Q: What does PBEsol give for AgPd₃O₃ (Pmm2, #25)?
A: The logarithmically averaged phonon energy ħω_log is 16.5 meV and the product λ⟨ω²⟩ of EPC constant and mean square phonon frequency is 235 meV².

Q: What does PBEsol give for AgTaS₂ (P6̄m2, #187)?
A: The logarithmically averaged phonon energy ħω_log is 4.0 meV, the clean-limit London penetration depth is 119 nm, the coherence length ξ of the defect-free superconductor is 480 nm, the relative spread of the superconducting gap Δk across the Fermi surface is 169 % and the product λ⟨ω²⟩ of EPC constant and mean square phonon frequency is 91 meV².